Q: What does RPBE//r²SCAN+rVV10 give for the reaction O-H* + SiMe2(NMe2)2 → O-SiMe2(NMe2)* + HNMe2 (first ligand exchange) on amorphous SiO2 surface with an OH density of 4.1 nm⁻² (1.45 nm² cell) (remark: not checked against measurements; one patch of a glass that a learned potential made)?
A: The adsorption energy before reaction (negative if bound) is -0.18 eV and the reaction energy for the lowest-energy site found, between separated reactants and separated products is -0.87 eV.

Task: estimate the LC-ωPBE-D3(BJ)/SMD//B3LYP-D4 result for Ge–Si bond oxidation in Ge(SiH3)(OH)2-SiH3 (SiGe cluster model) by aqueous H2O2 (4 further explicit waters, etchant at 1 mol/L, multistep oxidation) (remark: this method missed its lab check).
Answer: Gibbs energy change ΔG for forming the prereaction complex from the separated reactants at 25 °C 16.9 kJ/mol, intermediate Gibbs free energy w.r.t. reactants at infinite separation (unbroken bond, 25 °C) 81.4 kJ/mol, Gibbs energy of the second transition state relative to the separated reactants (Ge-O forms, Ge-Si breaks, O-O breaks and 3 H transfers, 25 °C) 123.0 kJ/mol and G(product complex) − G(separated reactants) at 25 °C -437.9 kJ/mol

Q: What does PBE0-D3(BJ)//ωB97X-D3(BJ) give for the gas-phase reaction WCl5 + Si(OCH3)(OSiH3)3 → W(OSi(OSiH3)3)Cl4 + CH3Cl (second reactant: a molecular model of a methoxy group; surface modeled: silica) (remark: not checked against measurements; strong spin-orbit coupling is left out)?
A: The heat of reaction ΔH at 298 K is -72.0 kJ/mol.

Task: estimate the PBEsol + defect scattering theory result for the C_i defect in orthorhombic PtSi (platinum monosilicide) [Pnma, no. 62] (remark: not checked against measurements; the crystal distorts easily, so it may depend on the cell; a host atom left its site as it relaxed; may depend on the cell's size).
Answer: isotropic average of the dilute-limit defect resistivity per at.% 54.8 μΩ cm per at.%, specific residual resistivity along the a axis (dilute limit) 53.3 μΩ cm per at.%, dρ_0,b/dc (c → 0) 44.9 μΩ cm per at.% and c-axis residual resistivity per atomic percent in the dilute limit 66.1 μΩ cm per at.%